Task: estimate the r²SCAN+rVV10 result for SiMe3Cl adsorbed on hydroxylated monoclinic ZrO2(-111), with 2.3 terminal OH, 2.3 bridging OH and 2.3 H2O per nm² (coverage 0.75 per nm², intact) (remark: at best metastable, as a reacted form is lower in r2SCAN+rVV10).
Answer: E_def,surf 0.07 eV, adsorbate deformation energy 0.03 eV, adsorbate-slab interaction energy, excluding deformation energies -0.78 eV and ΔEc,nl on adsorption (nonlocal dispersion term) -0.36 eV

Q: What does r²SCAN+rVV10 give for N2H4 adsorbed on Si(110), with one H on each top Si atom (coverage 0.80 per nm², intact)?
A: The E_def,surf is 0.02 eV, the adsorbate deformation energy is 0.00 eV, the adsorbate-slab interaction energy, excluding deformation energies is -0.28 eV, the ΔEc,nl on adsorption (nonlocal dispersion term) is -0.13 eV, the adsorption-induced change in zero-point energy is 0.03 eV and the highest harmonic wavenumber of the adsorbate is 3545 cm^-1.

Task: estimate the r²SCAN+rVV10 result for ZrCl₄ adsorbed on a fluorinated hexagonal La₂O₃(0001) surface carrying 15.0 F atoms per nm² (coverage 0.83 per nm², intact) (remark: one of several forms of this termination; the surface is metastable, as it has a lower form; a bond of the surface opens).
Answer: E_def,surf 1.64 eV, adsorbate deformation energy 1.39 eV, adsorbate-slab interaction energy, excluding deformation energies -4.85 eV, ΔEc,nl on adsorption (nonlocal dispersion term) -0.50 eV, adsorption-induced change in zero-point energy 0.03 eV and highest harmonic wavenumber of the adsorbate 403 cm^-1

Task: estimate the r²SCAN+rVV10 result for OH adsorbed on a fluorinated α-Al₂O₃(0001) surface bearing 5.1 terminal F/nm² and 5.1 bridging F/nm² (coverage 0.73 per nm², intact).
Answer: E_def,surf 0.47 eV, adsorbate deformation energy 0.00 eV, adsorbate-slab interaction energy, excluding deformation energies -1.55 eV, ΔEc,nl on adsorption (nonlocal dispersion term) -0.11 eV, adsorption-induced change in zero-point energy 0.10 eV and highest harmonic wavenumber of the adsorbate 3688 cm^-1

Task: estimate the r²SCAN+rVV10 result for aniline adsorbed on GaN(10-10), with one OH on each top Ga and one H on each top N (coverage 1.01 per nm², intact).
Answer: E_def,surf 0.19 eV, adsorbate deformation energy 0.03 eV, adsorbate-slab interaction energy, excluding deformation energies -0.98 eV and ΔEc,nl on adsorption (nonlocal dispersion term) -0.31 eV

Task: estimate the r²SCAN+rVV10 result for Hf(NMe2)4* on bare Ni(100) (coverage 1.04 per nm², intact).
Answer: E_def,surf 0.64 eV, adsorbate deformation energy 1.83 eV, adsorbate-slab interaction energy, excluding deformation energies -5.94 eV and ΔEc,nl on adsorption (nonlocal dispersion term) -1.34 eV

Q: What does r²SCAN+rVV10 give for MoO2Cl2 adsorbed on bare GaP(110) (coverage 0.80 per nm², intact)?
A: The E_def,surf is 0.50 eV, the adsorbate deformation energy is 1.13 eV, the adsorbate-slab interaction energy, excluding deformation energies is -3.28 eV, the ΔEc,nl on adsorption (nonlocal dispersion term) is -0.39 eV, the adsorption-induced change in zero-point energy is 0.01 eV and the highest harmonic wavenumber of the adsorbate is 894 cm^-1.

Task: estimate the r²SCAN+rVV10 result for GaMe3 adsorbed on graphite(0001) (coverage 0.77 per nm², intact).
Answer: E_def,surf 0.00 eV, adsorbate deformation energy 0.01 eV, adsorbate-slab interaction energy, excluding deformation energies -0.57 eV and ΔEc,nl on adsorption (nonlocal dispersion term) -0.38 eV

Q: What does r²SCAN+rVV10 give for SF6 adsorbed on hydroxylated β-Ga2O3(010), with 5.8 terminal OH and 5.8 bridging OH per nm² (coverage 0.73 per nm², intact)?
A: The E_def,surf is 0.01 eV, the adsorbate deformation energy is 0.01 eV, the adsorbate-slab interaction energy, excluding deformation energies is -0.42 eV and the ΔEc,nl on adsorption (nonlocal dispersion term) is -0.28 eV.

Q: What does r²SCAN+rVV10 give for SiH2(NEt2)2 adsorbed on Ge(100)-(2×1), with one H on each dimer atom (coverage 0.39 per nm², intact)?
A: The E_def,surf is 0.01 eV, the adsorbate deformation energy is 0.02 eV, the adsorbate-slab interaction energy, excluding deformation energies is -0.64 eV and the ΔEc,nl on adsorption (nonlocal dispersion term) is -0.50 eV.

Q: What does r²SCAN+rVV10 give for GeH₄ on pristine rutile-type TiO₂(110) (coverage 0.87 per nm², intact) (remark: at best metastable, as a reacted form is lower in r2SCAN+rVV10)?
A: The E_def,surf is 0.03 eV, the adsorbate deformation energy is 0.01 eV, the adsorbate-slab interaction energy, excluding deformation energies is -0.52 eV, the ΔEc,nl on adsorption (nonlocal dispersion term) is -0.22 eV, the adsorption-induced change in zero-point energy is 0.05 eV and the highest harmonic wavenumber of the adsorbate is 2216 cm^-1.

Task: estimate the r²SCAN+rVV10 result for CO adsorbed on the clean RuO₂(110) surface (coverage 0.85 per nm², intact) (remark: the slab's magnetism is unchecked; the slab's magnetism is probably much exaggerated).
Answer: E_def,surf 0.50 eV, adsorbate deformation energy 0.01 eV, adsorbate-slab interaction energy, excluding deformation energies -2.23 eV, ΔEc,nl on adsorption (nonlocal dispersion term) -0.16 eV, adsorption-induced change in zero-point energy 0.09 eV and highest harmonic wavenumber of the adsorbate 2067 cm^-1

Task: estimate the r²SCAN+rVV10 result for C₂H₆ on the unpassivated (10-10) face of wurtzite ZnO (coverage 0.75 per nm², intact).
Answer: E_def,surf 0.02 eV, adsorbate deformation energy 0.05 eV, adsorbate-slab interaction energy, excluding deformation energies -0.54 eV and ΔEc,nl on adsorption (nonlocal dispersion term) -0.21 eV

Task: estimate the r²SCAN+rVV10 result for N₂/monolayer WS₂, freestanding (coverage 0.72 per nm², intact).
Answer: E_def,surf 0.00 eV, adsorbate deformation energy 0.00 eV, adsorbate-slab interaction energy, excluding deformation energies -0.09 eV, ΔEc,nl on adsorption (nonlocal dispersion term) -0.08 eV, adsorption-induced change in zero-point energy 0.01 eV and highest harmonic wavenumber of the adsorbate 2423 cm^-1

Task: estimate the r²SCAN+rVV10 result for RuCp2 adsorbed on AlN(10-10), with one F on each top Al and one H on each top N (coverage 1.08 per nm², intact).
Answer: E_def,surf 0.04 eV, adsorbate deformation energy 0.01 eV, adsorbate-slab interaction energy, excluding deformation energies -0.61 eV and ΔEc,nl on adsorption (nonlocal dispersion term) -0.36 eV

Task: estimate the r²SCAN+rVV10 result for ClF₃ on α-cristobalite SiO₂ (101) with 4.9 F per square nanometre (coverage 0.61 per nm², intact).
Answer: E_def,surf 0.02 eV, adsorbate deformation energy 0.01 eV, adsorbate-slab interaction energy, excluding deformation energies -0.39 eV, ΔEc,nl on adsorption (nonlocal dispersion term) -0.18 eV, adsorption-induced change in zero-point energy 0.02 eV and highest harmonic wavenumber of the adsorbate 745 cm^-1